First-principles data

Compound & Space group & Theory & Bulk modulus K [GPa] \\
\hline
Cd3Mg3S5Se & Pmm2 & SevenNet-0 (machine-learned potential) & 69 \\